Calculated properties

Si (Fd-3m) with As on 1.85% of the Si sites (9.2×10²⁰ cm⁻³), periodic array of neutral dopants, at the undoped r2SCAN lattice, no spin-orbit coupling by r²SCAN (remark: not checked against measurements) => host-core-aligned shift of the valence band maximum (VBM) with doping -0.059 eV, VBM spectral weight 99 %, As-projected weight of the valence-band edge 1.7 %, dopant-induced CB edge shift (host-core reference) -0.067 eV, unfolded spectral weight of the conduction band minimum 95 %, As contribution to the conduction band minimum 4.0 %
SnO2 (P42/mnm) doped on the Sn site at an atomic ratio Ti/(Ti+Sn) of 6.25% (1.7×10²¹ cm⁻³), periodic array of neutral dopants, at the undoped r2SCAN lattice, no spin-orbit coupling by r²SCAN (remark: not checked against measurements) => host-core-aligned shift of the valence band maximum (VBM) with doping 0.051 eV, VBM spectral weight 99 %, Ti-projected weight of the valence-band edge 0.0 %, dopant-induced CB edge shift (host-core reference) 0.222 eV, unfolded spectral weight of the conduction band minimum 92 %, Ti contribution to the conduction band minimum 1.4 %
β-Ga2O3 (C2/m) with Ce on 4.17% of the Ga sites (1.6×10²¹ cm⁻³), periodic array of neutral dopants, site beside 6 O, at the undoped r2SCAN lattice, site symmetry m, no spin-orbit coupling by TASK on r²SCAN geometries (remark: not checked against measurements; dopant states pin the Fermi level, so the carrier count is an estimate) => host-core-aligned shift of the valence band maximum (VBM) with doping -0.027 eV, VBM spectral weight 55 %, Ce-projected weight of the valence-band edge 1.8 %, minority-minus-majority spin splitting of the valence band maximum (VBM) 0.001 eV, dopant-induced CB edge shift (host-core reference) 0.135 eV, unfolded spectral weight of the conduction band minimum 90 %
Al-substituted 4H-SiC (P63mc, 2.78% of C atoms replaced, dopant density 1.3×10²¹ cm⁻³), periodic array of neutral dopants, site beside 4 Si (quasi-cubic), at the undoped r2SCAN lattice, site symmetry 3m, no spin-orbit coupling by LAK on r²SCAN geometries (remark: not checked against measurements; another form is close in energy, and other methods may prefer it) => host-core-aligned shift of the valence band maximum (VBM) with doping -0.166 eV, VBM spectral weight 78 %, Al-projected weight of the valence-band edge 0.6 %, minority-minus-majority spin splitting of the valence band maximum (VBM) 0.016 eV, dopant-induced CB edge shift (host-core reference) 0.057 eV, unfolded spectral weight of the conduction band minimum 94 %